Calculated properties

Within r²SCAN, an atomically thin sheet of titanium diselenide (TiSe$_{2}$) (biaxial in-plane strain ε = +0.5%) is found to have a density of states within about 0.2 eV of the Fermi level of 0.163 states/eV per atom, an energy relative to the unstrained cell of 0.179 meV/atom and a mean in-plane stress, positive in tension of 0.434 N/m.
Within DFT-LDA, TiCoNi$_{2}$Al$_{2}$ (space group Amm2, #38) (remark: doubtful: it includes the strain energy of another functional's geometry) is found to have an energy of formation of -0.50 eV/atom.